Calculated properties

NdAuCd (P63/mmc) by DFT (PBEsol) → mass density 11.14 g/cm3, mean nearest-neighbour distance 2.959 Å, unit-cell parameter a 4.867 Å, lattice constant c 6.596 Å, mean distance between the cadmium site and the 3 closest atoms 2.810 Å
VNb2CN2 (P-6m2) by MACE-MPA-0 (machine-learned potential) → elastic stiffness constant C44 68.76 GPa, Voigt-Reuss-Hill Poisson ratio ν_VRH 0.338, longitudinal wave speed c_L in a polycrystal 7.609 km/s, polycrystalline transverse sound velocity 3.768 km/s, Debye temperature from elastic constants 575.9 K
In8SeSTe6 (Cmm2), +3% axial strain along [010] at fixed cross-section by hybrid DFT (HSE06) → theoretical E_g 0.49 eV
PtSe2, free-standing 2D crystal, uniaxial strain of +1.2% in the sheet plane, transverse to the shortest primitive vector by DFT (PBE) → E_strain 1.079 meV/atom, uniaxial stress (tension positive) 0.794 N/m